Within ωB97M-V//r2SCAN+rVV10, the reaction O-H* + MoO2Cl2 → O-MoOCl2(OH)* on amorphous Ta2O5 with 4.7 OH per nm² (1.27 nm² cell) (remark: r2SCAN+rVV10 missed its lab check on barriers; a lower path may exist; a proton moves first, over the path's highest saddle; one patch of a glass that a learned potential made; the slab has a lower form) is found to have a transition-state energy of a proton's move on adsorption (relative to the separated reactants) of -0.92 eV. Within r2SCAN+rVV10, the reaction TiCl4 → TiCl3* + Cl* on a-HfO$_{2}$ (6.7 OH/nm²) (1.19 nm² supercell) (remark: this method missed its lab check on barriers; a lower path may exist; a proton moves first, over the path's highest saddle; one patch of a glass that a learned potential made) is found to have a transition-state energy of a proton's move on adsorption (relative to the separated reactants) of -1.40 eV.